NH2/NH-terminated β-Si3N4(0001) (6.0 NH2 nm⁻², 6.0 NH nm⁻²), band of the N-H stretch of weakly hydrogen-bonded NH bonded to two Si (one mode per cell) at the reacting site before the step N-H* + SiH3(NiPr2) → N-SiH3* + HNiPr2, A_cell = 1.5 nm² by rev-vdW-DF2 → average bond length for the stretching mode 1.032 angstrom
H–Si(111) (one Si–H bond per surface Si), band of the antisymmetric C-H stretch of CH3 bonded to N (6 modes per cell) at the reacting site after the step Si-H* + Hf(NEtMe)4 → Si-Hf(NEtMe)3* + HNEtMe, A_cell = 1.2 nm² by r²SCAN+rVV10 (remark: the product may have lower forms) → average bond length for the stretching mode 1.099 angstrom, Cartesian harmonic force constant k coupling the two atoms along their bond 27.9 eV/Å²
Ge(100)-(2×1):H with one H bonded to each Ge of every dimer, band of the symmetric C-H stretch of CH3 bonded to Si (3 modes per cell) at the reacting site after the step Ge-H* + SiMe3(NMe2) → Ge-SiMe3* + HNMe2, A_cell = 1.3 nm² by rev-vdW-DF2 (remark: the product may have lower forms) → average bond length for the stretching mode 1.103 angstrom
Q³ α-cristobalite SiO2(101) surface (4.9 SiOH nm⁻²), band of the Si-H stretch of SiH2 bonded to two O (2 modes per cell) at the reacting site after the step O-SiH2I* + H2O → O-SiH2(OH)* + HI (earlier: SiH2I2 binds at O-H and loses I as HI), A_cell = 1.6 nm² by rev-vdW-DF2 (remark: the product may have lower forms) → average bond length for the stretching mode 1.485 angstrom
hydroxylated monoclinic HfO2(-111), with 2.3 terminal OH and 2.3 bridging OH per nm², band of the antisymmetric Hf-O stretch of O bonded to three Hf (mixed with the skeletal bend at Hf bonded to Cl and six O; one mode per cell) at the reacting site before the step O-H* + O-HfCl3* → (O)2HfCl2* + HCl (earlier: HfCl4 binds at O-H and loses Cl as HCl), 1.3 nm² cell by rev-vdW-DF2 → average bond length for the stretching mode 2.030 angstrom
α-Al2O3(0001) (hydroxylated, bridging OH: 15.3 nm⁻²), band of the Al-O stretch of OH bonded to two Al (2 modes per cell) at the reacting site before the step O-H* + O-MoF5* → (O)2MoF4* + HF (earlier: MoF6 binds at O-H and loses F as HF), A_cell = 1.4 nm² by r²SCAN+rVV10 → average bond length for the stretching mode 1.801 angstrom, Cartesian harmonic force constant k coupling the two atoms along their bond 12.0 eV/Å²
bare AlN(10-10), band of the Mo-O stretch of O bonded to Mo (one mode per cell) at the reacting site after the step MoO2Cl2 → MoO2Cl* + Cl*, A_cell = 0.9 nm² by DFT (PBEsol) (remark: the product may have lower forms) → average bond length for the stretching mode 1.679 angstrom